Calculated properties

According to MACE-MPA-0 (machine-learned potential), an I substitutional on Se (site 1 of 2) in Cd3SeTe2 [P3m1] (1 in 6) has a substitution energy of 0.35 eV. At the DFT-PBE level, Mg3H2Cl4 [I4/mmm] (remark: doubtful: it includes the strain energy of another functional's geometry) shows a formation energy of -1.18 eV per atom. At the DFT (LDA) level, neutral H in an interstitial position in NiCo3Si8 [Cmmm] (24-atom cell) shows a largest shift of a host atom of 0.151 Å. According to DFT-PBEsol, a H substitutional on O (next to 1 Ru and 1 Ti) in RuTiBa2O6 [P4/mmm] (8.33% H) has a lattice constant a of 3.970 Å, a lattice constant c of 8.012 Å, a mean distance from the doped site to its 2 nearest neighbours of 2.094 Å and a change in volume per atom of 1.230 %.